{"compound": "Ti3MoC3N", "space_group": "R3m", "system": "O substituting for C (site 1 of 3), 1 in 12", "method": "HSE06", "mean density of states in a window of roughly ±0.4 eV centred on EF [states/eV per atom]": 0.240}
{"compound": "CoMnMo2V2", "space_group": "C2/m", "method": "r2SCAN", "mean density of states in a window of roughly ±0.4 eV centred on EF [states/eV per atom]": 1.183, "G_Hill [GPa]": 96.32, "isotropic Young's modulus in the Voigt–Reuss–Hill (VRH) scheme [GPa]": 256.9, "mixing enthalpy with respect to R-3m Mo2Mn3Co and R-3m Mo2V3Co [meV atom⁻¹]": -39.71, "Poisson's ratio (Hill)": 0.334, "longitudinal wave speed cL in a polycrystal [km/s]": 6.655}
{"compound": "Ge3Si3Ta2Ti", "space_group": "C2", "method": "PBEsol", "mean density of states in a window of roughly ±0.4 eV centred on EF [states/eV per atom]": 0.285}
{"compound": "B4MoU", "space_group": "Cmmm", "system": "Ta replacing U, 1 in 4", "method": "TM", "mean density of states in a window of roughly ±0.4 eV centred on EF [states/eV per atom]": 0.625, "spin polarization near EF [%]": 10.54, "maximum spin magnetic moment on a single atom [μB]": 0.610}
{"compound": "BPt2", "space_group": "P63/mmc", "system": "Au replacing Pt, 1 in 16", "method": "PBEsol", "mean density of states in a window of roughly ±0.4 eV centred on EF [states/eV per atom]": 0.471}
{"compound": "HfS3TeZr", "space_group": "Cm", "method": "rev-vdW-DF2", "mean density of states in a window of roughly ±0.4 eV centred on EF [states/eV per atom]": 0.204}
{"compound": "Al4Ca2Pd3Pt", "space_group": "P-4m2", "method": "PBEsol", "mean density of states in a window of roughly ±0.4 eV centred on EF [states/eV per atom]": 0.490}
{"compound": "Ga2MgPt2", "space_group": "Pmmn", "method": "r2SCAN", "mean density of states in a window of roughly ±0.4 eV centred on EF [states/eV per atom]": 0.324}
{"compound": "Ba2IrCuO6", "space_group": "Fm-3m", "system": "Co substituting for Cu, 1 in 4", "method": "r2SCAN", "remark": "doubtful: the run may have ended in a false, metastable or unconverged electronic or spin state", "mean density of states in a window of roughly ±0.4 eV centred on EF [states/eV per atom]": 0.344, "spin polarization near EF [%]": -33.44}
{"compound": "Pt4Cu3Sn", "space_group": "I4/mmm", "system": "neutral Cu vacancy (next to 4 Cu and 8 Pt), 32-atom cell", "method": "HSE06", "mean density of states in a window of roughly ±0.4 eV centred on EF [states/eV per atom]": 0.281}
{"compound": "potassium hexafluoroiridate(IV)", "space_group": "P-3m1", "method": "PBEsol", "mean density of states in a window of roughly ±0.4 eV centred on EF [states/eV per atom]": 0.566, "spin polarization near EF [%]": -59.15, "maximum spin magnetic moment on a single atom [μB]": 0.550}
{"compound": "Hf2N3Ti", "space_group": "P21/m", "method": "r2SCAN", "mean density of states in a window of roughly ±0.4 eV centred on EF [states/eV per atom]": 0.352}
{"compound": "Hf2N6Ti3Zr", "space_group": "P3m1", "method": "optPBE-vdW", "mean density of states in a window of roughly ±0.4 eV centred on EF [states/eV per atom]": 0.332}
{"compound": "Ag7Au2", "space_group": "P-31m", "system": "Ni replacing Au, 25% Ni", "method": "MGGAC", "mean density of states in a window of roughly ±0.4 eV centred on EF [states/eV per atom]": 0.346}
{"compound": "NiPd7Pt4", "space_group": "P-3m1", "method": "r2SCAN", "mean density of states in a window of roughly ±0.4 eV centred on EF [states/eV per atom]": 1.272, "spin polarization near EF [%]": -10.93, "maximum spin magnetic moment on a single atom [μB]": 1.123}
{"compound": "CaCo2GeSi", "space_group": "I4mm", "system": "Sn replacing Si, 1 in 5", "method": "r2SCAN", "mean density of states in a window of roughly ±0.4 eV centred on EF [states/eV per atom]": 0.472}
{"compound": "Au3PtSc4", "space_group": "Pmmm", "system": "neutral missing Au atom (8-fold site), 32-atom cell", "method": "BEEF-vdW", "mean density of states in a window of roughly ±0.4 eV centred on EF [states/eV per atom]": 0.859}
{"compound": "Hf2V3Rh", "space_group": "R-3m", "system": "neutral Rh-on-Hf antisite, 24-atom cell", "method": "PBEsol", "mean density of states in a window of roughly ±0.4 eV centred on EF [states/eV per atom]": 1.065}
{"compound": "Zr2Nb", "space_group": "P4/nmm", "system": "neutral Zr vacancy (13-fold site), 24-atom cell", "method": "r²SCAN+SOC", "mean density of states in a window of roughly ±0.4 eV centred on EF [states/eV per atom]": 1.343}
{"compound": "Ge4Ir3La2Mg", "space_group": "C222", "method": "HSE06", "mean density of states in a window of roughly ±0.4 eV centred on EF [states/eV per atom]": 0.438}
{"compound": "C2Mo2NbW", "space_group": "P21", "system": "neutral missing Mo atom (site 1 of 2), 24-atom cell", "method": "HISS", "mean density of states in a window of roughly ±0.4 eV centred on EF [states/eV per atom]": 0.361}
{"compound": "Cu3Ge4InSr2", "space_group": "P-4m2", "system": "Ga replacing In, 1 in 4", "method": "LDA", "mean density of states in a window of roughly ±0.4 eV centred on EF [states/eV per atom]": 0.323}
{"compound": "Y2CdGe2", "space_group": "P4/mbm", "system": "Au substituting for Cd, 1 in 6", "method": "optB88-vdW", "mean density of states in a window of roughly ±0.4 eV centred on EF [states/eV per atom]": 0.346}
{"compound": "Ga4NiSr2Zn3", "space_group": "C222", "system": "Hg replacing Ga (site 1 of 3), 1 in 12", "method": "r²SCAN+SOC", "mean density of states in a window of roughly ±0.4 eV centred on EF [states/eV per atom]": 0.449}
{"compound": "Ge2SbTi5", "space_group": "I4/mcm", "system": "neutral Ge-on-Ti antisite (11-fold site), 32-atom cell", "method": "HSE06", "mean density of states in a window of roughly ±0.4 eV centred on EF [states/eV per atom]": 0.614}
{"compound": "Hf4SiP", "space_group": "P4/mcc", "system": "Ta substituting for Hf, 1 in 16", "method": "v2-sregTM", "mean density of states in a window of roughly ±0.4 eV centred on EF [states/eV per atom]": 0.413}
{"compound": "C2Hf3P2Zr3", "space_group": "Cm", "method": "WC", "mean density of states in a window of roughly ±0.4 eV centred on EF [states/eV per atom]": 0.420}
{"compound": "AlCo4Ti3", "space_group": "P4/mmm", "method": "PBEsol", "mean density of states in a window of roughly ±0.4 eV centred on EF [states/eV per atom]": 0.875, "spin polarization near EF [%]": 19.10, "maximum spin magnetic moment on a single atom [μB]": 0.698}
{"compound": "C4Ti2VW", "space_group": "R-3m", "method": "AM05", "mean density of states in a window of roughly ±0.4 eV centred on EF [states/eV per atom]": 0.376}
{"compound": "Au2GaSn2", "space_group": "Cmc21", "method": "r2SCAN", "mean density of states in a window of roughly ±0.4 eV centred on EF [states/eV per atom]": 0.262}
{"compound": "PdCu", "space_group": "R-3m", "system": "neutral Cu vacancy, 32-atom cell", "method": "HSE06", "mean density of states in a window of roughly ±0.4 eV centred on EF [states/eV per atom]": 0.321}
{"compound": "Pd5ZnP", "space_group": "P4/mmm", "method": "AM05", "mean density of states in a window of roughly ±0.4 eV centred on EF [states/eV per atom]": 0.490}